compound & symmetry & case & method & remark & binding energy (positive if they attract) [eV] \\
\hline
Cu & Fm-3m & Zr-H pair (Zr on Cu's site and interstitial H), 108-site supercell, 3.13 Å apart, sharing 3 host neighbours, H beside 6 Cu & RPBE on rescaled r2SCAN geometries & not checked against measurements & -0.100 \\
Al & Fm-3m & Co-O pair (Co on Al's site and interstitial O), 108-site supercell, 4.41 Å apart, sharing 1 host neighbour, O beside 4 Al & PBEsol on rescaled r2SCAN geometries & not checked against measurements; takes r2SCAN's k-mesh correction, which is too large for this functional; too high if the lone guest has a lower state with a moment; may not be converged with the k-mesh & 0.050 \\